Formula	Symmetry	Method	Remark	Result
rhombohedral Ni2AuSn4	R-3m	DFT (PBEsol)	not checked against measurements	λ_e-ph 0.302; λ_tr (∥ a) 0.305; transport electron-phonon coupling strength λ_tr for current along c 0.310; ω_ln (log-averaged phonon frequency) 12.1 meV
CaAu2	Imma	DFT (PBEsol)	not checked against measurements	λ_e-ph 0.271; λ_tr (∥ a) 0.260; transport e-ph coupling strength in the b direction, λ_tr,b 0.282; transport electron-phonon coupling strength λ_tr for current along c 0.259; ω_ln (log-averaged phonon frequency) 6.62 meV